First-principles data

1. indium niobate (space group C2/m): r2SCAN cell length a 13.25 Å, b 3.890 Å, cell length c 6.967 Å
2. beta-NiB4O7, germanium incorporated on the boron sublattice (Ge(B)) (site 2 of 2), 12.5% Ge substitution: r2SCAN cell length a 11.23 Å, b 6.632 Å, cell length c 5.221 Å, average of the 4 shortest interatomic distances from the doping site 1.722 Å, change in cell volume per atom 9.084 %
3. CrWNb2C2 (space group P4mm): r2SCAN cell length a 3.158 Å, cell length c 7.392 Å, density ρ 10.04 g/cc, nearest-neighbor distance averaged over all atoms 2.071 Å, shortest interatomic distance 1.950 Å
4. hexagonal gadolinium oxide (space group P-3m1), sodium incorporated on the gadolinium sublattice (Na(Gd)), 8.33% Na substitution: PBEsol cell length a 3.710 Å, cell length c 5.793 Å, average of the 7 shortest interatomic distances from the doping site 2.542 Å, change in cell volume per atom -0.329 %
5. Sr2Cu3O5 (space group Cmmm), C substituting for O (site 1 of 3), 20% C: r2SCAN cell length a 3.708 Å, b 22.58 Å, cell length c 3.425 Å, average of the 2 shortest interatomic distances from the doping site 1.854 Å, change in cell volume per atom 9.089 %
6. GaInAsSb (space group P222_1), bismuth incorporated on the antimony sublattice (Bi(Sb)), 1 in every 8 substituted: r2SCAN cell length a 6.128 Å, b 6.167 Å, cell length c 6.109 Å, average of the 4 shortest interatomic distances from the doping site 2.774 Å, change in cell volume per atom 0.606 %
7. Zn2KRb3Ge2 (space group Pm), barium incorporated on the rubidium sublattice (Ba(Rb)) (site 3 of 3), 1 in every 12 substituted: r2SCAN cell length a 6.771 Å, b 6.158 Å, cell length c 6.688 Å, average of the 15 shortest interatomic distances from the doping site 3.913 Å, change in cell volume per atom -0.926 %
8. calcium tellurate (space group Pbcn), copper incorporated on the calcium sublattice (Cu(Ca)), 1 in every 8 substituted: r2SCAN cell length a 5.175 Å, b 12.57 Å, cell length c 5.006 Å, average of the 6 shortest interatomic distances from the doping site 2.262 Å, change in cell volume per atom -1.993 %
9. Ba4GeBr4 (space group P-1): HSE06 cell length a 4.844 Å, b 8.493 Å, cell length c 10.63 Å, density ρ 3.914 g/cc, nearest-neighbor distance averaged over all atoms 3.273 Å, mean Ge–neighbor distance (6 nearest neighbors) 3.248 Å
10. HfY2P3 (space group C2/m): r2SCAN cell length a 6.725 Å, b 3.883 Å, cell length c 9.593 Å, density ρ 5.955 g/cc, nearest-neighbor distance averaged over all atoms 2.726 Å, mean P–neighbor distance (6 nearest neighbors) 2.755 Å
11. Sn3Zr2S7Se3 (space group P1), niobium incorporated on the zirconium sublattice (Nb(Zr)) (next to 6 S), 1 in every 4 substituted: r²SCAN+D3(BJ) cell length a 3.690 Å, b 8.821 Å, cell length c 11.49 Å, average of the 6 shortest interatomic distances from the doping site 2.510 Å, change in cell volume per atom -0.992 %
12. PtRh2Zr5 (space group Fmmm), iron incorporated on the rhodium sublattice (Fe(Rh)), 1 in every 8 substituted: r2SCAN cell length a 10.11 Å, b 9.314 Å, cell length c 13.31 Å, average of the 9 shortest interatomic distances from the doping site 2.719 Å, change in cell volume per atom -0.821 %